Na adatom on Pt(100) by transition-state theory on RPBE with r2SCAN+rVV10's prefactor (remark: the same calculation in r2SCAN+rVV10 missed its lab check on barriers; only a scale, as the barrier is under 3 kT) => hopping rate per path in the easiest direction at 400 °C 1.4e+11 s⁻¹
α-cristobalite SiO2(101) with 4.9 single silanols per nm², surface O atom (bonded to H and Si, and to Fe of the adsorbate; level with the adsorbate-free surface's top heavy atom) beside the adsorbed product of the step O-H* + Fe(iPr-amd)2 → O-Fe(iPr-amd)* + HiPr-amd (iPr-amd = N,N'-diisopropylacetamidinato), coverage 0.61 per nm² by r2SCAN on r2SCAN+rVV10 geometries (remark: the product may have lower forms) => O Bader charge (ground state) -1.48 e
GaSb (space group F-43m) doped with 5.5×10²⁰ cm⁻³ Sn occupying 3.12% of the Ga sublattice, without spin-orbit coupling, r2SCAN+rVV10 cell size and shape kept as before doping, periodically spaced neutral dopants by r2SCAN meta-GGA (remark: the same calculation in HSE06 missed its lab check; the sampled k-points may miss some valleys) => Fermi energy measured from the top of the valence band 1.014 eV, increase in the optical absorption threshold energy 0.556 eV, electron optical mass 0.173 m_0, ħω_p 2.09 eV
amorphous 3:1:1 indium-gallium-zinc oxide, In atom (bonded to 6 O; 3.29 Å from the defect) at interstitial H (charge -1; as a hydroxyl; nearest metals In at 2.4 Å, In at 2.7 Å, In at 2.7 Å, In at 3.0 Å and Ga at 3.2 Å) by r2SCAN meta-GGA (remark: such values missed their lab check, which had only other elements; a learned potential made the glass; the structure isn't a minimum in HSE06; it may ionize in a larger cell; metals trap two of the electrons, and in HSE06 such forms are almost never as stable as charge +1) => ¹¹⁵In quadrupolar coupling constant C_Q -265 MHz, η_Q 0.49
α-Al2O3 (space group R-3c), C on Al's site, net spin 1 μB at charge 0 and 0 μB at charge -1 by HSE06 hybrid DFT (remark: it has rearranged away from the named sites) => acceptor ionization energy (0/−) 5.01 eV, trap depth E_c − E_t (0/−) 3.10 eV
diamond-cubic Ge (space group Fd-3m, No. 227), C(Ge)–v(Ge) center, ground-state structure at each charge state q by HSE06 hybrid DFT (remark: the spin is unsure) => relaxation volume of the defect with charge -1, electron chemical potential at the VBM -31.4 Å³, relaxation volume ΔV_rel of the -1 charge state, Fermi energy at the conduction band edge -39.6 Å³, ∂E^f/∂ε_biax, (001) plane, tensile ε > 0, q = -1, E_F = VBM 185 meV/%, lowest slope of formation energy vs. tensile strain among defect orientations, uniaxial stress along [110], charge -1, Fermi level at the valence band maximum 40 meV/%, formation energy change per unit tensile strain under [110] uniaxial stress, highest value over orientations, q = -1, E_F at the valence band maximum 141 meV/%
amorphous In-Zn-O with In:Zn = 1:2, In atom (bonded to 4 O and 1 H; to 4 O without the defect; 1.86 Å from the defect) at an O vacancy holding two H (charge +2; as one H on metal and a hydroxyl; the missing O was bonded to 1 In and 3 Zn; nearest metals Zn at 1.7 Å, In at 1.9 Å, Zn at 2.2 Å, Zn at 2.7 Å and In at 3.3 Å) by r2SCAN meta-GGA (remark: such values missed their lab check, which had only other elements; a learned potential made the glass) => ¹¹⁵In quadrupolar coupling constant C_Q -172 MHz, η_Q 0.76
hexagonal Hf (space group P6_3/mmc, No. 194), B(i) defect, p(B2H6) = p(H2) = 1 bar, assuming no compound formation by RPBE on rescaled r2SCAN geometries (remark: the same calculation in r2SCAN missed its lab check on heats of solution; beyond the dilute limit, so only a formal value) => base-10 logarithm of the solid solubility of boron at 100 °C in atoms per matrix atom 13.6, base-10 logarithm of the solid solubility of boron at 400 °C in atoms per matrix atom 9.8, base-10 logarithm of the solid solubility of boron at 800 °C in atoms per matrix atom 8.2
amorphous In-Zn oxide (In:Zn = 5:1), In atom (bonded to 6 O; 3.66 Å from the defect) at interstitial H (charge +1; as a hydroxyl; nearest metals Zn at 2.4 Å, In at 2.6 Å, In at 2.7 Å, In at 3.0 Å and In at 3.1 Å) by r2SCAN meta-GGA (remark: such values missed their lab check, which had only other elements; a learned potential made the glass) => ¹¹⁵In quadrupolar coupling constant C_Q -295 MHz, η_Q 0.43
SiH2Br2/ScSi(010) (Sc/Si-terminated, axis convention c < a < b) by RPBE//rev-vdW-DF2 (remark: the same calculation in rev-vdW-DF2 missed its lab check; an adsorbate has partly split; some starts fell apart, so it may be short-lived) => adsorption energy (negative values indicate binding) -2.17 eV, E_f [HBr(g)/SiH4(g)/H2(g) reference] -3.56 eV
Al vacancy near the interface of Si3N4 on the polar faces of Al0.25Ga0.75N, in Al0.25Ga0.75N, 1.4 Å from interface 2 (Al0.25Ga0.75N (000-1), N face, against Si3N4), 4 N neighbours by HSE06 hybrid DFT (remark: one site in one model; a metastable level; includes a wider rearrangement of the stack; a broken-symmetry spin state; this method missed its lab check) => vertical transition level relative to the valence band maximum of Al0.25Ga0.75N, q = +1 → 0 3.10 eV, Franck-Condon relaxation energy in charge state 0 after the vertical transition from +1 1.01 eV, vertical transition level relative to the valence band maximum of Al0.25Ga0.75N, q = 0 → +1 0.78 eV, Franck-Condon relaxation energy in charge state +1 after the vertical transition from 0 1.30 eV, configuration-coordinate difference ΔQ between the +1 and 0 charge states 4.7 amu^½ Å
bare rutile TiO2(110), ordered monolayer of the sulfonic acid C4H10O3S (R-SO3H → RSO3* + H*, R = butyl, H* on a surface anion) by rev-vdW-DF2 (remark: not checked against measurements; sensitive to the slab's thickness; a small difference, which magnifies errors) => reaction energy per additional molecule as coverage goes from 2.61 to 3.49 nm⁻² (negative if favourable) -1.1 eV
amorphous In-Ga-Zn oxide (In:Ga:Zn = 2:1:3), Zn atom (bonded to 4 O and 1 H; to 5 O without the defect; 2.02 Å from the defect) at an O vacancy with one H 3.7 Å away (charge +1; as H on metal; the missing O was bonded to 3 In and 2 Zn; the metals nearest to the vacant site are Zn at 2.2 Å, In at 2.2 Å, In at 2.3 Å, In at 2.5 Å and Zn at 2.5 Å) by r2SCAN meta-GGA (remark: not checked against measurements; a learned potential made the glass; without the cell's charged background, about 0.2 eV higher per unit of positive charge; with the core hole its sign may differ) => initial-state chemical shift of the Zn 1s binding energy from its mean in the defect-free film 0.18 eV, defect-induced initial-state shift in the Zn 1s binding energy of the same atom 0.23 eV
gas-phase dissociative electron attachment e⁻ + MoO2(NH2)(iPr-amd) → MoO2(NH2) + iPr-amd⁻, iPr-amd: N,N'-diisopropylacetamidinato by PBE0-D3(BJ)//ωB97X-D3(BJ) (remark: not checked against measurements) => 0 K thermochemical limit for the reaction 2.00 eV
N2H4* dissociation to NH2NH* and H* on the Mo(321) surface at a Cp precoverage of 2.4 nm⁻², surface cell area 1.67 nm² by optB88-vdW//rev-vdW-DF2 (remark: the same calculation in rev-vdW-DF2 missed its lab check on clean surfaces' barriers; the layer has a lower arrangement that the search missed) => transition-state energy relative to the adsorbed reactant 0.44 eV, reverse activation barrier from the separately adsorbed products 1.22 eV
a Si vacancy near the interface of Si3N4 on Si(001), 9.3 Å into the Si from interface 1, at a site bonded to 4 Si by HISS (remark: one site in one model; a nearby site is lower; a lower state of another sort isn't counted; the same calculation in HSE06 missed its lab check) => +1/0 CTL with respect to the VBM of Si 0.61 eV